Relaxed structures from a DFT study of Fe on Al's site at the Sb core of the 30° Shockley partial in AlSb (F-43m)

They can include metastable forms and reference structures, such as a clean host or a free molecule. Learned potentials proposed many of the starting structures, and made any amorphous part.

The defect in the perfect supercell (Al287FeSb288, charge +1, net moment 4 μB), relaxed in r2SCAN:
576
Lattice="22.7057 -21.4071 0 22.7057 21.4071 0 0 0 17.4789" pbc="T T T"
Sb 22.706 -18.733 0
Al 25.229 -17.841 0
Sb 17.66 -15.165 -0.001
Sb 25.229 -15.165 0
Al 20.183 -14.273 0
Al 27.751 -14.274 0
Sb 12.615 -11.597 -0.001
Sb 20.183 -11.596 0
Sb 27.751 -11.597 0
Al 15.137 -10.706 0
Al 22.706 -10.705 0
Al 30.273 -10.706 0.001
Sb 15.137 -8.028 -0.001
Sb 22.706 -8.028 0
Sb 30.277 -8.03 -0.002
Al 10.091 -7.138 0
Al 17.66 -7.137 0
Al 25.229 -7.137 0
Sb 10.091 -4.461 -0.001
Sb 17.66 -4.46 -0.001
Sb 25.228 -4.461 0
Sb 40.365 -4.462 -0.001
Al 5.046 -3.57 0
Al 12.614 -3.57 0
Al 20.183 -3.568 0
Al 27.751 -3.57 0
Sb 5.046 -0.894 -0.001
Sb 12.614 -0.892 0
Sb 20.183 -0.892 0
Sb 27.751 -0.894 0
Sb 42.889 -0.893 0
Al 0.001 -0.002 0
Al 7.568 -0.002 0
Al 15.137 -0.001 0
Al 22.706 -0.001 0
Al 30.273 -0.003 0
Al 37.844 -0.005 0
Sb 7.569 2.675 0
Sb 15.137 2.677 -0.001
Sb 22.705 2.676 0
Sb 30.274 2.674 -0.001
Sb 37.843 2.673 -0.001
Al 10.091 3.566 0
Al 17.659 3.568 0
Al 25.228 3.567 0
Al 32.796 3.563 -0.001
Al 40.366 3.565 0
Sb 10.091 6.244 0
Sb 17.659 6.246 -0.001
Sb 25.228 6.243 0
Sb 32.797 6.241 -0.001
Al 12.613 7.136 0
Al 20.183 7.135 0
Al 27.751 7.134 0
Al 35.32 7.132 0
Sb 12.614 9.814 -0.001
Sb 20.183 9.812 -0.001
Sb 27.751 9.81 -0.001
Al 15.134 10.711 -0.002
Al 22.705 10.703 0
Al 30.274 10.701 0
Sb 22.705 13.379 -0.001
Sb 30.274 13.377 -0.001
Al 25.228 14.27 0
Sb 25.229 16.946 -0.001
Al 20.183 17.837 -0.001
Al 21.445 -17.84 2.185
Sb 21.445 -15.164 2.184
Sb 29.012 -15.165 2.185
Al 16.399 -14.274 2.185
Al 23.968 -14.273 2.185
Sb 16.399 -11.597 2.184
Sb 23.967 -11.596 2.185
Sb 31.535 -11.597 2.185
Al 11.352 -10.707 2.185
Al 18.922 -10.705 2.185
Al 26.49 -10.705 2.185
Sb 11.353 -8.03 2.184
Sb 18.922 -8.028 2.184
Sb 26.492 -8.029 2.184
Sb 34.06 -8.03 2.183
Al 13.875 -7.138 2.185
Al 21.445 -7.136 2.185
Al 29.015 -7.137 2.185
Al 36.583 -7.141 2.179
Sb 6.307 -4.462 2.184
Sb 13.876 -4.461 2.184
Sb 21.444 -4.46 2.185
Sb 29.013 -4.462 2.184
Sb 36.583 -4.464 2.183
Al 8.83 -3.57 2.185
Al 16.398 -3.569 2.185
Al 23.967 -3.569 2.185
Al 31.536 -3.572 2.184
Al 39.105 -3.57 2.184
Sb 1.262 -0.893 2.184
Sb 8.83 -0.894 2.184
Sb 16.398 -0.892 2.184
Sb 23.967 -0.893 2.185
Sb 31.536 -0.896 2.183
Sb 39.106 -0.894 2.185
Al 3.784 -0.002 2.185
Al 11.352 -0.002 2.185
Al 18.921 0 2.185
Al 26.489 -0.002 2.185
Al 34.059 -0.008 2.184
Al 41.628 -0.001 2.185
Sb 3.784 2.674 2.184
Sb 11.352 2.675 2.185
Sb 18.921 2.677 2.184
Sb 26.489 2.675 2.185
Sb 34.06 2.671 2.182
Sb 41.628 2.675 2.184
Al 6.307 3.565 2.185
Al 13.875 3.567 2.185
Al 21.444 3.567 2.185
Al 29.012 3.565 2.185
Al 36.582 3.564 2.184
Sb 13.875 6.244 2.184
Sb 21.444 6.244 2.185
Sb 29.012 6.242 2.184
Sb 36.582 6.242 2.184
Al 8.829 7.133 2.185
Al 16.396 7.136 2.183
Al 23.967 7.135 2.185
Al 31.535 7.132 2.185
Sb 16.397 9.815 2.184
Sb 23.967 9.811 2.184
Sb 31.536 9.809 2.184
Al 11.351 10.701 2.186
Al 18.92 10.703 2.184
Al 26.49 10.702 2.185
Sb 18.918 13.379 2.183
Sb 26.489 13.378 2.184
Al 21.443 14.271 2.183
Al 29.012 14.269 2.185
Sb 21.444 16.947 2.184
Al 23.968 17.838 2.184
Sb 22.706 -18.732 4.369
Al 25.229 -17.841 4.37
Sb 17.661 -15.164 4.369
Sb 25.228 -15.165 4.37
Al 20.183 -14.272 4.37
Al 27.751 -14.273 4.37
Sb 12.615 -11.598 4.369
Sb 20.183 -11.596 4.369
Sb 27.751 -11.597 4.37
Al 15.137 -10.706 4.37
Al 22.706 -10.705 4.37
Al 30.273 -10.706 4.37
Sb 15.138 -8.028 4.369
Sb 22.707 -8.028 4.369
Sb 30.275 -8.03 4.369
Al 10.091 -7.139 4.37
Al 17.66 -7.137 4.37
Al 25.23 -7.137 4.37
Al 32.797 -7.139 4.369
Sb 10.091 -4.462 4.369
Sb 17.66 -4.46 4.369
Sb 25.229 -4.461 4.369
Sb 32.798 -4.462 4.369
Sb 40.366 -4.46 4.369
Al 5.046 -3.57 4.369
Al 12.614 -3.57 4.37
Al 20.183 -3.568 4.37
Al 27.752 -3.57 4.37
Al 35.32 -3.572 4.369
Sb 5.046 -0.894 4.369
Sb 12.614 -0.893 4.369
Sb 20.182 -0.891 4.37
Sb 27.752 -0.894 4.369
Sb 35.322 -0.895 4.369
Sb 42.89 -0.892 4.369
Al 0.001 -0.001 4.37
Al 7.568 -0.002 4.37
Al 15.136 -0.001 4.369
Al 22.705 -0.001 4.37
Al 30.274 -0.004 4.369
Al 37.844 -0.002 4.369
Sb 7.568 2.674 4.369
Sb 15.136 2.676 4.369
Sb 22.705 2.676 4.37
Sb 30.275 2.673 4.369
Sb 37.844 2.675 4.369
Al 10.09 3.565 4.37
Al 17.659 3.568 4.369
Al 25.228 3.567 4.37
Al 32.797 3.562 4.369
Al 40.367 3.567 4.37
Sb 10.091 6.242 4.37
Sb 17.659 6.246 4.369
Sb 25.228 6.243 4.37
Sb 32.798 6.239 4.368
Al 12.613 7.134 4.37
Al 20.182 7.135 4.369
Al 27.751 7.133 4.37
Al 35.32 7.132 4.369
Sb 12.614 9.81 4.37
Sb 20.182 9.812 4.369
Sb 27.751 9.81 4.369
Al 15.135 10.702 4.37
Al 22.705 10.703 4.369
Al 30.274 10.7 4.37
Sb 15.137 13.378 4.369
Sb 22.704 13.379 4.368
Sb 30.274 13.377 4.369
Al 17.659 14.271 4.369
Al 25.227 14.27 4.369
Sb 25.228 16.946 4.369
Al 20.183 17.838 4.369
Al 21.445 -17.84 6.554
Sb 21.445 -15.164 6.554
Sb 29.013 -15.165 6.554
Al 16.399 -14.273 6.554
Al 23.967 -14.272 6.555
Sb 16.399 -11.596 6.554
Sb 23.967 -11.596 6.554
Sb 31.535 -11.597 6.554
Al 11.353 -10.707 6.554
Al 18.922 -10.704 6.554
Al 26.49 -10.705 6.555
Sb 11.353 -8.03 6.554
Sb 18.922 -8.028 6.554
Sb 26.491 -8.029 6.554
Sb 34.058 -8.029 6.554
Al 13.875 -7.138 6.554
Al 21.445 -7.136 6.555
Al 29.013 -7.138 6.555
Al 36.579 -7.136 6.554
Sb 6.307 -4.462 6.554
Sb 13.876 -4.461 6.554
Sb 21.445 -4.46 6.554
Sb 29.014 -4.462 6.554
Sb 36.583 -4.46 6.554
Al 8.829 -3.571 6.554
Al 16.398 -3.569 6.554
Al 23.968 -3.569 6.555
Al 31.536 -3.571 6.554
Al 39.105 -3.569 6.554
Sb 1.262 -0.893 6.554
Sb 8.83 -0.894 6.554
Sb 16.398 -0.892 6.554
Sb 23.967 -0.893 6.554
Sb 31.536 -0.895 6.554
Sb 39.105 -0.893 6.554
Al 3.785 -0.002 6.554
Al 11.352 -0.002 6.554
Al 18.921 0 6.555
Al 26.49 -0.002 6.554
Al 34.059 -0.004 6.554
Al 41.628 -0.001 6.554
Sb 3.784 2.675 6.554
Sb 11.352 2.674 6.554
Sb 18.92 2.678 6.554
Sb 26.49 2.674 6.554
Sb 34.06 2.673 6.554
Sb 41.628 2.676 6.554
Al 6.307 3.566 6.554
Al 13.874 3.566 6.554
Al 21.444 3.568 6.555
Al 29.013 3.565 6.554
Al 36.582 3.566 6.554
Sb 13.875 6.243 6.554
Sb 21.443 6.244 6.554
Sb 29.013 6.241 6.554
Sb 36.582 6.242 6.554
Al 8.829 7.133 6.555
Al 16.397 7.135 6.555
Al 23.966 7.135 6.555
Al 31.536 7.13 6.554
Sb 16.398 9.812 6.555
Sb 23.966 9.811 6.554
Sb 31.536 9.808 6.554
Al 11.352 10.701 6.555
Al 18.92 10.703 6.555
Al 26.489 10.702 6.554
Sb 18.921 13.379 6.554
Sb 26.488 13.378 6.554
Al 21.444 14.271 6.554
Al 29.012 14.269 6.554
Sb 21.445 16.947 6.554
Al 23.968 17.838 6.554
Sb 22.706 -18.732 8.739
Al 25.229 -17.84 8.739
Sb 17.661 -15.164 8.739
Sb 25.229 -15.164 8.739
Al 20.184 -14.272 8.739
Al 27.751 -14.273 8.739
Sb 12.615 -11.597 8.739
Sb 20.183 -11.596 8.739
Sb 27.751 -11.597 8.739
Al 15.137 -10.705 8.739
Al 22.706 -10.704 8.74
Al 30.273 -10.706 8.74
Sb 15.138 -8.028 8.739
Sb 22.707 -8.028 8.739
Sb 30.275 -8.03 8.739
Al 10.091 -7.139 8.739
Al 17.66 -7.137 8.739
Al 25.23 -7.137 8.74
Al 32.797 -7.138 8.74
Sb 10.091 -4.462 8.739
Sb 17.66 -4.46 8.739
Sb 25.229 -4.461 8.739
Sb 32.798 -4.462 8.739
Sb 40.367 -4.46 8.739
Al 5.046 -3.57 8.739
Al 12.614 -3.57 8.739
Al 20.183 -3.568 8.739
Al 27.752 -3.57 8.739
Al 35.32 -3.571 8.739
Sb 5.046 -0.894 8.739
Sb 12.614 -0.893 8.739
Sb 20.183 -0.891 8.739
Sb 27.752 -0.894 8.739
Sb 35.322 -0.894 8.739
Sb 42.89 -0.892 8.738
Al 0.001 -0.001 8.739
Al 7.568 -0.002 8.739
Al 15.136 -0.001 8.74
Al 22.706 -0.001 8.739
Al 30.274 -0.004 8.739
Al 37.844 -0.002 8.739
Sb 7.568 2.674 8.739
Sb 15.136 2.676 8.739
Sb 22.705 2.676 8.739
Sb 30.275 2.673 8.739
Sb 37.844 2.675 8.739
Al 10.091 3.566 8.739
Al 17.659 3.568 8.74
Al 25.228 3.567 8.739
Al 32.798 3.562 8.74
Al 40.367 3.567 8.739
Sb 10.091 6.242 8.739
Sb 17.658 6.246 8.741
Sb 25.228 6.243 8.739
Sb 32.798 6.24 8.74
Al 12.613 7.134 8.739
Al 20.182 7.135 8.74
Al 27.751 7.133 8.739
Al 35.32 7.133 8.739
Sb 12.613 9.811 8.739
Sb 20.182 9.812 8.739
Sb 27.751 9.81 8.739
Al 15.135 10.703 8.74
Al 22.705 10.703 8.74
Al 30.274 10.7 8.739
Sb 15.137 13.379 8.74
Sb 22.704 13.379 8.739
Sb 30.274 13.377 8.739
Al 17.659 14.271 8.739
Al 25.227 14.27 8.74
Sb 25.229 16.946 8.739
Al 20.183 17.839 8.739
Al 21.445 -17.84 10.924
Sb 21.445 -15.164 10.924
Sb 29.013 -15.165 10.924
Al 16.399 -14.273 10.924
Al 23.968 -14.272 10.924
Sb 16.399 -11.596 10.924
Sb 23.968 -11.596 10.924
Sb 31.535 -11.597 10.924
Al 11.353 -10.706 10.924
Al 18.922 -10.705 10.924
Al 26.491 -10.705 10.924
Sb 11.353 -8.029 10.924
Sb 18.922 -8.028 10.924
Sb 26.492 -8.029 10.925
Sb 34.06 -8.029 10.926
Al 13.876 -7.138 10.924
Al 21.445 -7.136 10.924
Al 29.015 -7.137 10.925
Al 36.583 -7.14 10.93
Sb 6.307 -4.462 10.924
Sb 13.876 -4.46 10.924
Sb 21.445 -4.46 10.924
Sb 29.013 -4.461 10.924
Sb 36.583 -4.462 10.924
Al 8.83 -3.57 10.924
Al 16.398 -3.569 10.924
Al 23.967 -3.569 10.924
Al 31.536 -3.572 10.925
Al 39.105 -3.57 10.924
Sb 1.262 -0.893 10.923
Sb 8.83 -0.893 10.924
Sb 16.398 -0.892 10.924
Sb 23.967 -0.893 10.924
Sb 31.536 -0.895 10.925
Sb 39.106 -0.893 10.923
Al 3.785 -0.002 10.924
Al 11.352 -0.002 10.924
Al 18.921 0 10.924
Al 26.49 -0.001 10.924
Al 34.059 -0.007 10.924
Al 41.628 -0.001 10.923
Sb 3.785 2.675 10.924
Sb 11.353 2.676 10.924
Sb 18.921 2.677 10.924
Sb 26.49 2.675 10.924
Sb 34.06 2.671 10.926
Sb 41.628 2.676 10.923
Al 6.307 3.566 10.924
Al 13.875 3.567 10.925
Al 21.444 3.567 10.924
Al 29.012 3.565 10.924
Al 36.582 3.565 10.924
Sb 13.875 6.245 10.925
Sb 21.444 6.244 10.924
Sb 29.013 6.242 10.924
Sb 36.582 6.242 10.924
Al 8.829 7.134 10.924
Al 16.396 7.137 10.927
Al 23.967 7.135 10.924
Al 31.535 7.132 10.924
Sb 16.397 9.817 10.926
Sb 23.967 9.811 10.924
Sb 31.536 9.809 10.924
Al 11.352 10.702 10.924
Al 18.92 10.704 10.925
Al 26.49 10.702 10.924
Sb 18.919 13.38 10.924
Sb 26.489 13.378 10.924
Al 21.443 14.272 10.926
Al 29.012 14.269 10.924
Sb 21.445 16.947 10.923
Al 23.968 17.838 10.924
Sb 22.706 -18.732 13.108
Al 25.229 -17.841 13.109
Sb 17.66 -15.164 13.109
Sb 25.229 -15.164 13.109
Al 20.183 -14.273 13.109
Al 27.752 -14.273 13.109
Sb 12.615 -11.597 13.109
Sb 20.183 -11.596 13.109
Sb 27.752 -11.597 13.109
Al 15.137 -10.706 13.109
Al 22.706 -10.705 13.109
Al 30.274 -10.706 13.109
Sb 15.137 -8.028 13.109
Sb 22.706 -8.028 13.109
Sb 30.277 -8.03 13.111
Al 10.091 -7.138 13.109
Al 17.66 -7.137 13.109
Al 25.229 -7.137 13.109
Al 32.803 -7.141 13.116
Sb 10.092 -4.461 13.109
Sb 17.66 -4.46 13.109
Sb 25.229 -4.461 13.109
Sb 32.798 -4.464 13.11
Sb 40.366 -4.461 13.108
Al 5.046 -3.57 13.109
Al 12.614 -3.57 13.109
Al 20.183 -3.568 13.109
Al 27.751 -3.57 13.109
Al 35.323 -3.579 13.112
Sb 5.046 -0.893 13.108
Sb 12.614 -0.892 13.109
Sb 20.183 -0.892 13.109
Sb 27.751 -0.894 13.109
Sb 35.322 -0.898 13.111
Sb 42.889 -0.893 13.108
Al 0.001 -0.001 13.109
Al 7.569 -0.002 13.109
Al 15.137 -0.001 13.109
Al 22.706 -0.001 13.109
Al 30.273 -0.003 13.109
Al 37.844 -0.004 13.108
Sb 7.569 2.675 13.109
Sb 15.137 2.677 13.109
Sb 22.706 2.676 13.109
Sb 30.274 2.674 13.109
Sb 37.843 2.674 13.109
Al 10.091 3.566 13.109
Al 17.659 3.568 13.109
Al 25.228 3.567 13.109
Al 32.797 3.564 13.109
Al 40.366 3.565 13.108
Sb 10.091 6.244 13.109
Sb 17.66 6.246 13.11
Sb 25.228 6.243 13.109
Sb 32.797 6.241 13.109
Al 12.613 7.136 13.11
Al 20.183 7.135 13.109
Al 27.751 7.134 13.109
Al 35.32 7.133 13.109
Sb 12.614 9.815 13.11
Sb 20.183 9.812 13.109
Sb 27.751 9.81 13.108
Al 15.133 10.712 13.113
Al 22.706 10.703 13.109
Al 30.274 10.701 13.109
Sb 15.118 13.397 13.141
Sb 22.705 13.379 13.109
Sb 30.274 13.377 13.108
Al 17.652 14.269 13.111
Al 25.228 14.27 13.109
Sb 25.229 16.946 13.108
Al 20.184 17.838 13.108
Al 21.444 -17.843 15.294
Sb 21.444 -15.165 15.293
Sb 29.014 -15.164 15.294
Al 16.399 -14.274 15.294
Al 23.967 -14.274 15.294
Sb 16.399 -11.596 15.293
Sb 23.967 -11.597 15.294
Sb 31.536 -11.594 15.294
Al 11.352 -10.706 15.294
Al 18.922 -10.705 15.294
Al 26.49 -10.706 15.294
Al 34.059 -10.698 15.295
Sb 11.353 -8.029 15.293
Sb 18.922 -8.028 15.293
Sb 26.491 -8.029 15.294
Sb 34.099 -8.014 15.294
Al 13.876 -7.138 15.294
Al 21.445 -7.137 15.294
Al 29.014 -7.138 15.294
Fe 36.582 -7.14 15.295
Sb 6.307 -4.462 15.293
Sb 13.876 -4.46 15.293
Sb 21.444 -4.46 15.294
Sb 29.013 -4.462 15.294
Sb 36.584 -4.502 15.292
Al 8.83 -3.57 15.294
Al 16.398 -3.569 15.294
Al 23.967 -3.569 15.294
Al 31.536 -3.572 15.294
Al 39.101 -3.577 15.293
Sb 1.262 -0.893 15.293
Sb 8.83 -0.893 15.293
Sb 16.399 -0.892 15.293
Sb 23.967 -0.893 15.294
Sb 31.535 -0.895 15.293
Sb 39.103 -0.896 15.293
Al 3.785 -0.002 15.294
Al 11.352 -0.002 15.294
Al 18.921 0 15.294
Al 26.49 -0.002 15.294
Al 34.058 -0.006 15.294
Al 41.628 -0.005 15.293
Sb 3.785 2.675 15.293
Sb 11.353 2.676 15.294
Sb 18.921 2.677 15.294
Sb 26.49 2.675 15.294
Sb 34.059 2.672 15.293
Sb 41.626 2.673 15.293
Al 6.308 3.566 15.294
Al 13.875 3.567 15.294
Al 21.444 3.567 15.294
Al 29.012 3.565 15.294
Al 36.581 3.564 15.294
Sb 13.875 6.246 15.294
Sb 21.444 6.244 15.294
Sb 29.012 6.242 15.293
Sb 36.582 6.242 15.293
Al 8.831 7.134 15.294
Al 16.397 7.137 15.294
Al 23.967 7.135 15.294
Al 31.535 7.132 15.294
Sb 16.397 9.816 15.294
Sb 23.967 9.811 15.293
Sb 31.536 9.809 15.293
Al 18.921 10.703 15.294
Al 26.49 10.702 15.294
Sb 18.919 13.38 15.293
Sb 26.49 13.378 15.293
Al 21.443 14.27 15.294
Al 29.013 14.269 15.294
Sb 21.444 16.947 15.293
Al 23.968 17.838 15.293
Sb 15.117 13.394 17.446
Al 32.803 -7.142 17.473
Sb 32.798 -4.465 17.477
Al 35.323 -3.581 17.474
Sb 35.323 -0.899 17.475
Al 17.651 14.268 17.476
